- a-SiO₂ slab with 4.1 surface OH per nm², reaction C6H4N3* + H2O → benzotriazole + OH* at a full inhibitor layer of benzotriazole (bound by benzotriazole + OH* → C6H4N3* + H2O; 2.1 per nm²), surface cell area 1.45 nm²: r2SCAN+rVV10 (remark: one patch of a glass that a learned potential made; the slab has a lower form) length of the new O-Si bond in the product 1.60 Å
- indium gallium zinc oxide (P2/m), O self-interstitial complexed with Al substituting for Ga, Ga/Zn row ordering, q = +2: r2SCAN (remark: such values missed their lab check, which had only other elements) initial-state Zn 2p binding-energy shift from the perfect crystal (one atom 3.1 Å from the defect's centre) 1.07 eV, initial-state Zn 2p binding-energy shift from the perfect crystal (one atom 3.2 Å from the defect's centre) 1.07 eV, initial-state In 3d binding-energy shift from the perfect crystal (one atom 3.2 Å from the defect's centre) 0.65 eV, initial-state In 3d binding-energy shift from the perfect crystal (one atom 3.4 Å from the defect's centre) 0.73 eV, initial-state Zn 2p binding-energy shift from the perfect crystal (one atom 3.8 Å from the defect's centre) 0.72 eV, initial-state Zn 2p binding-energy shift from the perfect crystal (one atom 4.0 Å from the defect's centre) 0.71 eV
- OH/H-terminated Si(100)-(2×1) (one of each per dimer, all OH on the same side of the row) after replacement of 2.5 OH per nm² by F, recoil ejection of F from the surface, PKA: F with 1 F–Si bond to the surface, depth from topmost atom: 0.60 Å, E_PKA = 6.895 eV, direction: outward normal, cell: 1.18 nm², temperature: 0 K, one trajectory: r2SCAN molecular dynamics force pulling the F back (at 6.72 fs) 3.82 eV/Å, force pulling the F back (at 14.71 fs) 2.93 eV/Å, force pulling the F back (at 23.71 fs) 2.06 eV/Å, force pulling the F back (at 34.21 fs) 1.12 eV/Å, force pulling the F back (at 47.71 fs) 0.55 eV/Å, force pulling the F back (at 62.71 fs) 0.26 eV/Å
- monoclinic hafnium(IV) oxide (P2₁/c), interstitial N complexed with interstitial H, charge +1, spin 1/2, about C1 symmetry, nucleus: Hf with 7 O at 2.07 to 2.29 Å and 1 N at 2.69 Å, 2.69 Å from the atom with the most spin: HSE06 (remark: this charge is never the stable one) net spin on the atom (in its Voronoi cell) -0.002 electrons, net d spin on the atom (in its PAW sphere) -0.002 electrons
- MoOI₃(ads) → MoOI₂(ads) + I(ads) on Mo(110) at a Si precoverage of 14.3 nm⁻², supercell area of 1.12 nm²: r2SCAN+rVV10//rev-vdW-DF2 (remark: this method puts whole depositions too far uphill; the surface itself rearranges) reaction energy (each species adsorbed separately) -0.10 eV
- bare Ru(0001), reaction [C4H7O2]* + Hf(NMe2)4 → NMe2* + [C4H7O2]Hf(NMe2)3* (Hf(NMe2)4 = tetrakis(dimethylamido)hafnium) at a full inhibitor layer of butanoic acid (bound by nPrCOOH → C4H7O2* + ½ H2; 6.3 per nm²), less one molecule per cell,, 1.57 nm² cell, gas at 10 Pa: transition-state theory on r2SCAN+rVV10 (remark: not checked against measurements; from a constrained structure, not a true saddle; with estimated vibrations) log10 of the prefactor of the reaction from the adsorbed state in s⁻¹ (250 °C) 8.6, log10 of the rate constant of the reaction from the adsorbed state in s⁻¹ (250 °C) -45.1